Computed values

An O atom (neighbours Ga at 1.92 Å (which has 4 O), In at 2.16 Å (4 O), In at 2.37 Å (6 O), Zn at 2.37 Å (4 O); 2.19 Å from the defect) at an O vacancy (charge +2; the missing O was bonded to 1 In and 2 Ga; nearest metals Ga at 1.9 Å, Ga at 2.0 Å, In at 2.6 Å, In at 3.0 Å and Zn at 3.5 Å) in low-density non-crystalline InGaZnO4 (mass density 5.24 g/cm³) (1 eV broadening, energies calibrated against the measured ZnO peak) was studied in r²SCAN with half a core hole (remark: such values missed their lab check; a learned potential made the glass), where its oxygen K-edge photoabsorption onset (defined by σ reaching 0.25 Mb) equals 531.39 eV, its O K-edge XAS centroid (528–548 eV) equals 538.07 eV, its O K-edge NEXAFS peak position (1st of 3) equals 533.2 eV, its hν at the 2nd of 3 O K-edge absorption maxima equals 537.3 eV and its hν at O K-edge XAS peak 3 of 3 equals 540.8 eV.